DFT results

## SrAu6Si [R-3m]
r2SCAN results
colour CIELAB (L*): 83
colour CIELAB (a*): -1
colour CIELAB (b*): 4
colour CIELAB (C*): 4

## Cu2Ti3O8 [C2/m]
r²SCAN shifted to the HSE06 gap results
refractive index at 589 nm (at 25° from c): 2.23
refractive index at 589 nm (at 35° from a): 2.28
refractive index at 589 nm (along b): 2.40

## Ni2AsTe [P-6m2]
r2SCAN results
absorption of a small sphere in water (400 to 700 nm): 24 μm²/μm³
absorption of a small sphere in water (700 to 1350 nm): 3.8 μm²/μm³

## SrPd2SiAs [I4mm]
r2SCAN results
permittivity at 633 nm (ε1): -1.9
permittivity at 633 nm (ε2): 12

## Sr3Ni2Sn3 [C2/m]
r2SCAN results
states at the Fermi level: 0.55 per eV per atom

## Y6Mg23Si [Fm-3m]
r2SCAN results
interband ε2 (3 eV): 7.6
interband ε2 (5 eV): 2.7

## LaY2Sb3 [Immm]
r²SCAN+rVV10 results
interband ε2 (3 eV): 11
interband ε2 (5 eV): 10

## tin(II) oxide carbodiimide (Sn2O(CN2)) [Pccn]
r2SCAN results
electron effective mass: 0.51 m_e

## Hf2InN [R3m]
r2SCAN results
interband ε2 (0.5 eV): 22
interband ε2 (0.75 eV): 16
interband ε2 (1 eV): 21
interband ε2 (1.25 eV): 29
interband ε2 (1.5 eV): 26
interband ε2 (2 eV): 18

## CuAuCl4 [C2/c]
r²SCAN+rVV10 results
energy above hull: 37 meV/atom
cohesive energy: 2.77 eV/atom
density: 4.44 g/cm³
formation energy with spin-orbit coupling: -0.582 eV/atom

## Rh3CuIn4 [I4/mmm]
r2SCAN results
volume: 17 Å³/atom

## mercury tetrathiocyanatocobaltate (HgCo(SCN)4) [I-4]
r2SCAN results
effective density of valence states at 300 K: 2.9e+20 per cm³
distance to the next valence band of its spin: 0.04 eV
distance to the valence top of the other spin: 0.45 eV

## Li4GdTcO6 [C2]
r²SCAN shifted to the HSE06 gap results
refractive index at long wavelengths: 2.11
electronic permittivity: 4.46
refractive index at 589 nm: 2.28
birefringence at long wavelengths: 0.254
birefringence at 589 nm: 1.210
onset of direct absorption at 1 per μm: 1.92 eV

## K2PbCr2O8 [R-3m]
r2SCAN results
field gradient Vzz (Cr): 0.70 ×10²¹ V/m²
field gradient's asymmetry (Cr): 0.00
quadrupole coupling size (Cr): 2.55 MHz
highest NQR line (Cr): 1.27 MHz

## Y8GaTe4S3 [R-3m]
r²SCAN+rVV10 results
states at the Fermi level: 0.26 per eV per atom

## Ca2MgRu2 [Immm]
r2SCAN results
resistivity times mean free path along worst axis: 56.6 ×10⁻¹⁶ Ω m²